Simulation summary

According to PW91, orthorhombic Ti2CrN3 (010) (Immm) (8.4 Å thick layer) (remark: doubtful: it includes the strain energy of another functional's geometry) has a surface formation energy of 1.1 J/m2. At the PBEsol level, hexagonal MgScPtSi (10-10) (P63mc) (3.7 Å thick layer) shows a surface formation energy of 1.7 J/m2. At the PBEsol level, trigonal CaZn2AsSb (11-20) (P3m1) (4.3 Å thick layer) shows a surface formation energy of 0.5 J/m2. At the optB88-vdW level, rhombohedral SnGeSe2 (11-20) (R3m) (6.2 Å thick layer) (remark: doubtful: it includes the strain energy of another functional's geometry) shows a surface formation energy of 0.5 J/m2. At the PBE level, trigonal InGaAlN3 (11-20) (P3m1) (6.6 Å thick layer) shows a surface formation energy of 1.4 J/m2. According to PBE, monoclinic C2GeSi5 (010) (Cm) (3.5 Å thick layer) has a surface formation energy of 0.9 J/m2. According to SevenNet-0+D3(BJ) (machine-learned potential), the (110) surface of Cs2TiCl4Br2 (Imm2) (6.0 Å film) has a surface formation energy of 0.1 J/m2. At the PET-OMat-S (machine-learned potential) level, the (100) surface of Ni2GeSi (Pmn21) (6.7 Å film) shows a surface formation energy of 1.5 J/m2. At the RPBE level, tetragonal Zr2Si (101) (I4/mcm) (8.2 Å thick layer) (remark: doubtful: it includes the strain energy of another functional's geometry) shows a surface formation energy of 1.8 J/m2. According to PBEsol, rock salt InN (001) (4.7 Å thick layer) has a surface formation energy of 0.9 J/m2. At the PBE level, the (100) surface of D022 TiAl3 (I4/mmm) (5.7 Å film) (remark: doubtful: it includes the strain energy of another functional's geometry) shows a surface formation energy of 1.8 J/m2. According to MACE-MPA-0 (machine-learned potential), the (10-10) surface of TiS (P63/mmc) (5.6 Å film) has a surface formation energy of 0.9 J/m2. According to r²SCAN+rVV10, the (100) surface of Ti2Mo2CN (I-4m2) (4.2 Å film) (remark: doubtful: it includes the strain energy of another functional's geometry) has a surface formation energy of 2.1 J/m2. According to PBEsol, hexagonal ZrN (10-10) (P63/mmc) (11.0 Å thick layer) has a surface formation energy of 1.7 J/m2. At the r²SCAN level, the (11-20) surface of α-LiAlO2 (R-3m) (8.4 Å film) shows a surface formation energy of 2.3 J/m2. In the lab, SiO2 (amorphous) shows a mean surface energy of 0.26 J/m² (siloxane (Si-O-Si) surface). According to r²SCAN, the (110) surface of stishovite (SiO2) (P42/mnm) (15.0 Å film) has a surface formation energy of 1.4 J/m2. According to PET-OMAD-S (machine-learned potential), the (100) face of khatyrkite (Al2Cu) (6.1 Å thick layer) has a surface formation energy of 1.4 J/m2. According to PBE, the (110) surface of TiRuO4 (I41md) (9.3 Å film) (remark: doubtful: it includes the strain energy of another functional's geometry) has a surface formation energy of 1.1 J/m2. At the PBEsol level, the (111) surface of CuAl3 (Pm-3m) (4.5 Å film) shows a surface formation energy of 1.0 J/m2. At the PET-OMat-S (machine-learned potential) level, rhombohedral FePd (11-20) (R-3m) (9.5 Å thick layer) shows a surface formation energy of 1.7 J/m2. At the PBE level, orthorhombic HfTiGe2Si2 (110) (F222) (6.5 Å thick layer) (remark: doubtful: it includes the strain energy of another functional's geometry) shows a surface formation energy of 1.6 J/m2. According to PET-OMat-S (machine-learned potential), tetragonal ZrHfO4 (100) (I-4m2) (4.0 Å thick layer) has a surface formation energy of 0.8 J/m2. According to PBE+D3, monoclinic Hg2P3Cl (001) (C2/c) (3.7 Å thick layer) (remark: doubtful: it includes the strain energy of another functional's geometry) has a surface formation energy of 0.5 J/m2. According to PBEsol, C54 TiSi2 (001) (8.5 Å thick layer) has a surface formation energy of 2.2 J/m2.